## non-crystalline InGaZnO$_4$, Ga atom (bonded to 5 O; to 6 O without the defect; 2.25 Å from the defect) at an O vacancy holding one H (charge +1; as H on metal; the missing O was bonded to 2 In, 1 Ga and 1 Zn; nearest metals In at 2.0 Å, Zn at 2.1 Å, Ga at 2.2 Å, In at 2.8 Å and Zn at 3.2 Å)
r2SCAN results
remark: not checked against measurements; a learned potential made the glass; without the cell's charged background, about 0.2 eV higher per unit of positive charge; with the core hole its sign may differ
initial-state Ga 1s core-level binding energy shift relative to the Ga average in the defect-free film: 0.06 eV
Ga 1s binding energy shift without final-state effects, relative to the same atom in the absence of the defect: 0.52 eV